Calculated properties

1. Cu3Ni2Fe3 in #123, double counting: fixed, bands: r2scan, kelvin: 600: r2SCAN+DMFT at 600 K with a fixed double counting resistivity's change with a tenth of the assumed scattering rate 13 %, paramagnet's power factor at 600 K by DMFT 0.2 μW/(cm K²), electrons' thermal conductivity at 600 K by DMFT 17.3 W/(m K)
2. Pt2Co in #63, double counting: fixed, bands: r2scan, kelvin: 600: r2SCAN+DMFT at 600 K with a fixed double counting resistivity's change with a tenth of the assumed scattering rate 22 %, paramagnet's electronic thermal conductivity at 600 K by DMFT 34.0 W/(m K)
3. Ni8FeMgHo6Sb8 in #216, double counting: fixed, bands: r2scan, kelvin: 600: r2SCAN+DMFT at 600 K with a fixed double counting resistivity's change with a tenth of the assumed scattering rate 13 %, paramagnet's power factor at 600 K by DMFT 4.3 μW/(cm K²), paramagnet's electronic thermal conductivity at 600 K by DMFT 3.1 W/(m K)
4. KBa3Ti4H4O8 in P4/mmm, double counting: following, bands: r2scan, kelvin: 600: r2SCAN+DMFT at 600 K resistivity's change with a tenth of the assumed scattering rate 41 %, paramagnet's electronic thermal conductivity at 600 K by DMFT 4.8 W/(m K)
5. MnPd2 in Pnma: r2SCAN+DMFT at 600 K with a fixed double counting resistivity's change with a tenth of the assumed scattering rate 29 %, paramagnet's power factor at 600 K by DMFT 11.5 μW/(cm K²), paramagnet's electronic thermal conductivity at 600 K by DMFT 17.0 W/(m K)
6. Mn3AsN in #115, double counting: fixed, bands: r2scan, kelvin: 600: r2SCAN+DMFT at 600 K with a fixed double counting resistivity's change with a tenth of the assumed scattering rate 2 %, paramagnet's power factor at 600 K by DMFT 0.3 μW/(cm K²), paramagnet's electronic thermal conductivity at 600 K by DMFT 7.1 W/(m K)
7. InNiO3 in #194, double counting: following, bands: r2scan, kelvin: 600: r2SCAN+DMFT at 600 K resistivity's change with a tenth of the assumed scattering rate 46 %
8. V6Hf3LaSr8O27 in #162, double counting: following, bands: r2scan, kelvin: 600: r2SCAN+DMFT at 600 K resistivity's change with a tenth of the assumed scattering rate 47 %
9. Fe3Mn in #225, double counting: fixed, bands: r2scan, kelvin: 600: r2SCAN+DMFT at 600 K with a fixed double counting resistivity's change with a tenth of the assumed scattering rate 7 %, paramagnet's power factor at 600 K by DMFT 0.0 μW/(cm K²), paramagnet's electronic thermal conductivity at 600 K by DMFT 16.6 W/(m K)
10. Ni3Sn in P63/mmc, double counting: fixed, bands: r2scan, kelvin: 600: r2SCAN+DMFT at 600 K with a fixed double counting resistivity's change with a tenth of the assumed scattering rate 87 %
11. Sn3Mn4Ca4Sb in #99, double counting: fixed, bands: r2scan, kelvin: 600: r2SCAN+DMFT at 600 K with a fixed double counting resistivity's change with a tenth of the assumed scattering rate 5 %, paramagnet's power factor at 600 K by DMFT 2.9 μW/(cm K²), paramagnet's electronic thermal conductivity at 600 K by DMFT 1.6 W/(m K)
12. V3O7 in I4/mmm: r2SCAN+DMFT at 600 K resistivity's change with a tenth of the assumed scattering rate 48 %
13. IrNiO4 in #65: r2SCAN+DMFT at 600 K resistivity's change with a tenth of the assumed scattering rate 62 %
14. V2O3 in #60, double counting: following, bands: r2scan, kelvin: 600: r2SCAN+DMFT at 600 K resistivity's change with a tenth of the assumed scattering rate 8 %, paramagnet's power factor at 600 K by DMFT 0.3 μW/(cm K²), paramagnet's electronic thermal conductivity at 600 K by DMFT 0.7 W/(m K)
15. Os2CrNiSr2Ba2O12 in #166, double counting: following, bands: r2scan, kelvin: 600: r2SCAN+DMFT at 600 K resistivity's change with a tenth of the assumed scattering rate 76 %
16. Ti5Fe7Sb4 in P-43m, double counting: fixed, bands: r2scan, kelvin: 600: r2SCAN+DMFT at 600 K with a fixed double counting resistivity's change with a tenth of the assumed scattering rate 22 %, paramagnet's electronic thermal conductivity at 600 K by DMFT 5.7 W/(m K)